DFT results

PtAgCu3 (I4mm), neutral Pt-on-Cu antisite (next to 9 Cu and 4 Pt), 25-atom cell
functional: r2SCAN meta-GGA
average outward breathing displacement of the defect's nearest neighbours: 0.035 Å
largest atomic shift in the host crystal: 0.111 Å

Zn3Al (R-3m)
functional: DFT (PBEsol)
N(E) within ~0.2 eV of EF: 0.299 states/eV per atom
⟨vF⟩: 11.02 10⁵ m/s

Sr2MgCu3As4 (P-4m2), neutral As vacancy (site 1 of 3), 40-atom cell, from the pure elements
functional: PET-OMat-S (machine-learned potential)
E_f: 0.7 eV

(010) CsPO2H2 surface (No. 62), 9.9 Å thick layer
functional: HSE06 hybrid DFT
film thickness t from the outermost nuclear positions: 8.896 Å
minimum atomic pair distance r_min: 1.419 Å

UGeTe (I4/mmm), (100) surface, 4.1 Å film
functional: HISS
highest spin moment of any atom: 2.503 Bohr magnetons

(10-10) LaScCu4 surface (No. 191), 3.7 Å thick layer
functional: r2SCAN+rVV10
surface energy: 1.8 J/m²

Y5InSe4 (I4/m), (110) surface, 12.9 Å film
functional: HSE06 hybrid DFT
N(E) within ~0.2 eV of EF: 0.318 states/eV per atom

(100) ordered PbS0.2Se0.8 surface (No. 87), 9.6 Å thick layer
functional: HSE06 hybrid DFT
IP: 4.9 eV

hexagonal digallium trisulfide, Cu_Ga center (site 1 of 2), site fraction 1/12
functional: HSE06 hybrid DFT
calculated largest gap near EF: 2.195 eV
calculated energy of the lowest unoccupied state relative to the highest occupied state: 2.195 eV
experiment: undoped Ga2S3 (Cc): band gap 3.2 eV

V4MoCr3 (No. 47)
functional: LDA (VWN)
N(E) within ~0.4 eV of EF: 0.976 states/eV per atom

In2GaAsSb2 (No. 115), In_Ga⁰ center, 24 atoms per supercell, pure elements as reference
functional: DFT-LDA
remark: doubtful: it includes the strain energy of another functional's geometry
E_f: 0.0 eV

(010) MgZn2S3 surface (No. 44), 17.4 Å thick layer
functional: LAK
IP: 6.9 eV

(100) Ti5Ge surface (No. 65), 7.8 Å thick layer
functional: DFT-LDA
electron work function: 4.1 eV

Mg6NiO8 (No. 225)
functional: DFT (PBEsol)
calculated largest gap near EF: 2.730 eV
calculated energy of the lowest unoccupied state relative to the highest occupied state: 1.505 eV

TaPdZn2 (P4/mmm), (110) surface, 6.1 Å film
functional: SevenNet-0 (machine-learned potential)
surface energy: 1.6 J/m²

(11-20) RbScGeBr6 surface (No. 149), 14.0 Å thick layer
functional: sX-LDA
electron affinity: 3.5 eV

MnCo4Ga3 (No. 166), V_Mn⁰ center, supercell size: 32 atoms
functional: DFT (PBEsol)
remark: doubtful
net spin magnetization integrated over the cell: 12.74 Bohr magnetons

In2GaAs2Sb (P-3m1), Si substituting for Ga, 1 in 4
functional: MS-B86bl
N(E) within ~0.4 eV of EF: 0.455 states/eV per atom

CuAg3Hg2Sn2Te8 (No. 5)
functional: DFT (PBEsol)
mean bond length at the Cu site for 4-fold coordination: 2.555 Å
mean bond length at the Ag site for 4-fold coordination: 2.721 Å

Y2Ir3AuSi4 (No. 21), Ge_Si center (site 2 of 3), site fraction 1/12
functional: PET-MAD-S 1.6 (machine-learned potential)
substitution energy E_sub: 0.6 eV

AgZn2AlSe4 (I-42m)
functional: DFT (PBEsol)
ΔHf: -0.6 eV per atom

ordered Ga3.5Al0.5N3P (No. 156), S_P center (next to 1 Al and 3 Ga), site fraction 1/8
functional: r2SCAN meta-GGA
substitution energy E_sub: -0.4 eV

Zr3IrNi2Zn3 (No. 189)
functional: PBEsol+DMFT
maximum PM-phase persistent d-shell moment: 0.050 Bohr magnetons
maximum short-time (τ = 0) d-shell moment: 1.024 Bohr magnetons
mass enhancement m*/m: 1.050

(100) Sr2IrNiO6 surface (No. 87), 8.2 Å thick layer
functional: HSE06 hybrid DFT
remark: doubtful: it includes the strain energy of another functional's geometry
surface energy: 1.4 J/m²

MgNiIn (Pnma), (100) surface, 4.3 Å film
functional: HSE12s+SOC
remark: doubtful
N(E) within ~0.2 eV of EF: 0.721 states/eV per atom

LiPVO4F (No. 2), Mo_V center (site 1 of 2), 16.7% Mo-doped
functional: HSE06 hybrid DFT
remark: doubtful: two programs disagree under PBEsol
highest spin moment of any atom: 1.956 Bohr magnetons

Ta6MoC7 (No. 12), V_C⁰ center (site 3 of 4), supercell size: 42 atoms
functional: r2SCAN meta-GGA
average outward breathing displacement of the defect's nearest neighbours: 0.084 Å
largest atomic shift in the host crystal: 0.106 Å

HfGaS (No. 129), Ga_S⁰ center, supercell size: 24 atoms
functional: BEEF-vdW
N(E) within ~0.4 eV of EF: 0.302 states/eV per atom

Ru4Pt3 (No. 139), Ru_Pt⁰ center (next to 8 Pt and 4 Ru), 35-atom cell, Ru-rich growth conditions
functional: BEEF-vdW
remark: doubtful: it includes the strain energy of another functional's geometry
E_f: 0.3 eV

ordered Sc0.5Al0.5N (No. 26), Fe_Al center, site fraction 1/8
functional: r2SCAN meta-GGA
remark: doubtful: it includes the strain energy of another functional's geometry
substitution energy E_sub: 3.0 eV

ordered Cs0.5Rb1.5TeCl4Br2 (No. 115)
functional: r2SCAN+SOC
ΔHf: -1.4 eV per atom

LaCu3S3 (No. 148), Sc_La center, site fraction 1/4
functional: HSE06 hybrid DFT
unit-cell parameter a: 6.790 Å
c-axis lattice parameter: 19.53 Å
doped-site bond distance d_avg, averaged over the 6 nearest neighbours: 2.679 Å
lattice volume change on a per-atom basis: -3.184 %